DFT results

* triclinic AgLiGeO₂ [P1]: r2SCAN meta-GGA E_f -1.51 eV atom⁻¹
* La4YTi4N10 [I4/mmm]: r2SCAN meta-GGA E_f -1.72 eV atom⁻¹
* triclinic AlGa₂B₃ [P-1]: r2SCAN meta-GGA E_f 0.09 eV atom⁻¹
* Cu2RuTe3 [Pmn21]: r²SCAN+rVV10 E_f -0.19 eV atom⁻¹
* rhombohedral ZrBi₂O₅ [R-3m]: r²SCAN+rVV10 E_f -2.17 eV atom⁻¹
* IrSe3 [P-1], no spin: r²SCAN+rVV10 E_f -0.34 eV atom⁻¹
* tetragonal Al₈NiCu₇S₁₆ [P-4m2]: GGA-PBEsol E_f -0.81 eV atom⁻¹
* LiY2CoC2 [P42/mnm]: r2SCAN meta-GGA E_f -0.24 eV atom⁻¹
* triclinic AuCu₃Cs₄Te₁₄Se₂ [P1]: r²SCAN+rVV10 E_f -0.43 eV atom⁻¹
* tetragonal Fe₂Mn [I4/mmm]: r2SCAN meta-GGA E_f 0.10 eV atom⁻¹
* monoclinic CoFeNb₂ [P2/c]: r2SCAN meta-GGA E_f -0.08 eV atom⁻¹
* triclinic FeBi₂O₅ [P1]: r²SCAN+U+rVV10 E_f -1.38 eV atom⁻¹
* rhombohedral Fe₉Mn₆CrTi₆Zr₂ [R-3m]: r2SCAN meta-GGA E_f -0.16 eV atom⁻¹
* Hg5GaP2O [Pna21]: r²SCAN+rVV10 E_f -0.39 eV atom⁻¹
* Cr2IrSe5 [C2/c]: r²SCAN+rVV10 E_f -0.58 eV atom⁻¹
* monoclinic BiSi₂Se₆ [P2₁/c]: r²SCAN+rVV10 E_f -0.42 eV atom⁻¹